Al6PAs4Sb in Pmm2
functional: DFT-r2SCAN
E_form: -0.56 eV per atom

Fe-Al compound Fe4Al3 in I4/mmm
functional: DFT-HSE06
net magnetic moment μ: 1.54 Bohr magnetons per atom

KSe4TeTl in Cm
functional: DFT-PBEsol
remark: doubtful
ε∞ (isotropic average): 15.11
polarization-averaged long-wavelength refractive index: 3.888

lithium scandium niobium oxide (LiSc2NbO6) in R3, biaxially strained by +4.5% in the (0001) plane
functional: DFT-HSE06
lowest q = 0 optical phonon frequency ν_opt (minus sign if imaginary): 145.6 cm^-1

chromium tungsten antimonide (Cr3WSb8) in P422, biaxially strained by -1.2% in the (110) plane
functional: r2SCAN+rVV10
net magnetic moment μ: 0.78 Bohr magnetons per atom

beryllium zinc selenide (BeZn4Se5) in I-4
functional: MS2
remark: doubtful: it includes the strain energy of another functional's geometry
E_form: -0.70 eV per atom

Sb4Se3 in Pnma
functional: HSE06+D3(BJ)
V/N: 29.0 Å3/atom

SSe3Zr2 in C2/m
functional: rVV10
V/N: 25.4 Å3/atom